Simulation summary

compound & case & functional & remark & E$_{bind}$ of F (isolated-atom reference, positive = stable against loss of the atom), E$_F$ at the amorphous HfO$_2$ VBM [eV] & binding energy of F relative to a free F atom (positive if bound), Fermi level at midgap of amorphous HfO$_2$ [eV] \\
\hline
an O vacancy with added F near the interface of amorphous HfO2 on amorphous SiO2 (model 2) & 1.0 Å into the amorphous HfO2 from interface 1 & r2SCAN & one site in one model; a lower structure may be missing; not checked against measurements & 4.32 & 6.54 \\